DFT results

Compound  System  Functional  Remark  Shortest Si–Br bond length [Å]  Longest Si-Br bond distance [Å]  Interatomic distance of the Si-Ir bond (adsorbate to substrate) [Å]  Vertical distance above the highest heavy atom of the adsorbate-free surface [Å]
uncovered (111) face of iridium  Si atom (bonded to 4 Br, and to Ir of the surface) of intact adsorbed SiBr4, adsorbate coverage of 0.98 per nm²  r2SCAN+rVV10  at best metastable, as a reacted form is lower  2.29  2.53  2.34  2.4